Task: estimate the PBEsol result for the band of the rock of CH3 bonded to Si (mixed with the antisymmetric Si-C stretch of CH3 bonded to Si; the 2nd highest in wavenumber of 3 such; 2 modes per cell) at the reacting site before the step O-SiMe3* + Si2Cl6 → O-Si(SiCl3)Cl2* + SiMe3Cl (earlier: SiMe3(NMe2) binds at O-H and loses NMe2 as HNMe2; SiCl3 = trichlorosilyl) on α-cristobalite SiO2(101) with 4.9 single silanols per nm² (1.6 nm² cell) (remark: not checked against measurements).
Answer: infrared band strength per cell for out-of-plane polarisation 0.1 km/mol